Computed values

Formula; Space group; Case; Method; Remark; Result; experiment
W₂MoS₄Se₂; -; neutral point defect Se_W (next to 4 S and 2 Se) in a sheet, 27 atoms per supercell; DFT-PBEsol; -; "theoretical maximum gap around the Fermi energy 0.858 eV; theoretical E_LUMO − E_HOMO 0.129 eV"; -
KBBF (KBe₂BO₃F₂); -; point defect Ge_B, sublattice concentration 1/4; revPBE; -; "M_tot per cell 1 μ_B; largest atomic spin magnetic moment 0.487 μ_B"; -
SnSSe; -; 2D sheet; PBE+D3(BJ); -; theoretical band gap 0.97 eV; -
cubic sodium lithium oxide (Na₅Li₃O₄); P4̄3m, cubic; -; GW (G0W0 from PBEsol); -; theoretical band gap 4.75 eV; -
cubic Ge₃N₄; I4̄3d, cubic; -; PBE+D2; doubtful: it includes the strain energy of another functional's geometry; enthalpy of formation -0.15 eV per atom; Ge3N4 (phase not stated): formation enthalpy -65.3 kJ/mol (298 K)
rhombohedral CsRbLiInCl₆; R3m, rhombohedral; -; SevenNet-0 (machine-learned potential); -; "highest Gamma-point phonon wavenumber of the calculated cell 289.5 cm-1; mixing enthalpy with respect to R3̄m Cs₂LiInCl₆ and R3̄m Rb₂LiInCl₆ 1.183 meV per atom"; -
Mg2TiGeO6; R3; N substituting for O (site 2 of 2), 1 in 24; SevenNet-0 (machine-learned potential); -; substitution energy E_sub 4.79 eV; -
orthorhombic zirconium platinum silicide (ZrPtSi₂); Pmn2₁, orthorhombic; -; DFT-PBEsol; -; volume per atom 15.5 Å3/atom; -